formula & symmetry & system & method & shortest Cl-Nb distance [Å] & shortest Cl-Al distance [Å] & distance of Cl from the nearest ideal Al site (a vacated one) [Å] \\
\hline
NbAl3 & No. 139 & Cl at a vacancy trap on the Al sublattice, most stable Al vacancy site, Cl with 4 Nb and 8 Al neighbors & r2SCAN & 2.70 & 2.95 & 0.00 \\